DFT results

We ran r2SCAN+rVV10 on K$_2$P [R-3m, No. 166] and found that its ΔE$_f$ is -0.4 eV/atom.
We ran r²SCAN on barium hafnium tin telluride (BaHfSnTe5) [Pmc2_1] and found that its ΔE$_f$ is -0.9 eV/atom.
When LaCu$_3$O$_6$ [P2$_1$/m, No. 11] is calculated with r²SCAN, the ΔE$_f$ is -1.4 eV/atom.
We ran r2SCAN+rVV10 on PtO2(NO2)(NO3) [P-3] and found that its ΔE$_f$ is -0.3 eV/atom.
When Y2Te2S [Pnma] is calculated with r2SCAN+rVV10, the ΔE$_f$ is -1.9 eV/atom.
We ran r²SCAN on Nb$_2$PdSn$_2$ [C2/m, No. 12] and found that its ΔE$_f$ is -0.3 eV/atom.
We ran r²SCAN on BaHf$_5$Sn$_3$ [P4/mmm, No. 123] and found that its ΔE$_f$ is -0.3 eV/atom.
When Co$_3$Sn$_3$As$_4$ [Pc, No. 7] is calculated with r2SCAN+rVV10, the ΔE$_f$ is -0.1 eV/atom.
When LiBiS$_2$ [P-3m1, No. 164] is calculated with r2SCAN+rVV10, the ΔE$_f$ is -0.8 eV/atom.
We ran r²SCAN on YCrSiO$_5$ [C2/c, No. 15] and found that its ΔE$_f$ is -3.1 eV/atom.
We ran r2SCAN+rVV10 on WZn$_3$As$_4$ [P-1, No. 2] and found that its ΔE$_f$ is -0.1 eV/atom.
We ran r²SCAN on ZnHf$_2$O$_5$ [Cc, No. 9] and found that its ΔE$_f$ is -3.2 eV/atom.
When LaSc$_2$NbS$_6$ [P-1, No. 2] is calculated with r2SCAN+rVV10, the ΔE$_f$ is -2.0 eV/atom.
When Zr$_3$V$_2$CrAs$_3$ [I4/mmm, No. 139] is calculated with GGA-PBEsol, the ΔE$_f$ is -0.8 eV/atom.
When triiron boride [P4$_2$/n, No. 86] is calculated with r²SCAN, the ΔE$_f$ is -0.2 eV/atom.
We ran r²SCAN on TaV4Mn [F-43m] and found that its ΔE$_f$ is 0.1 eV/atom.
When In$_2$MoO$_6$ [C2/c, No. 15] is calculated with r2SCAN+rVV10, the ΔE$_f$ is -2.0 eV/atom.
We ran r²SCAN on FeNi4GeTe2 [R3m] and found that its ΔE$_f$ is -0.1 eV/atom.
We ran r2SCAN+rVV10 on Ge2Bi5 [P21/m] and found that its ΔE$_f$ is 0.0 eV/atom.
We ran r2SCAN+rVV10 on Mn$_3$AlAs$_3$ [C222$_1$, No. 20] and found that its ΔE$_f$ is -0.3 eV/atom.
We ran r²SCAN on FeRhGa2 [I4/mmm] and found that its ΔE$_f$ is -0.4 eV/atom.
We ran r²SCAN on CaMn$_2$GeN$_4$ [P1, No. 1] and found that its ΔE$_f$ is -0.6 eV/atom.
We ran r2SCAN+rVV10 on MnGaAlS$_4$ [P3m1, No. 156] and found that its ΔE$_f$ is -1.0 eV/atom.
We ran r²SCAN on YGa$_3$Ge [Pnma, No. 62] and found that its ΔE$_f$ is -0.5 eV/atom.
We ran r²SCAN on YIn$_2$N$_3$ [P3m1, No. 156] and found that its ΔE$_f$ is -0.7 eV/atom.
When Ta$_3$N$_2$ [C2/m, No. 12] is calculated with r²SCAN, the ΔE$_f$ is -1.0 eV/atom.
We ran r²SCAN on Cr$_2$Pd$_2$Pt [I4/mmm, No. 139] and found that its ΔE$_f$ is -0.3 eV/atom.
We ran r2SCAN+rVV10 on MgFe$_3$Cu$_2$Al$_4$ [P4/mmm, No. 123] and found that its ΔE$_f$ is -0.2 eV/atom.
We ran r²SCAN on TiWN2 [P41] and found that its ΔE$_f$ is -1.2 eV/atom.
We ran r2SCANh on GaTi$_2$SbO$_8$ [P2/m, No. 10] and found that its ΔE$_f$ is -2.6 eV/atom.
We ran r2SCAN+rVV10 on Bi3NbO5 [P-1] and found that its ΔE$_f$ is -1.8 eV/atom.
When FeCuAsI [P2$_1$/c, No. 14] is calculated with r2SCAN+rVV10, the ΔE$_f$ is -0.1 eV/atom.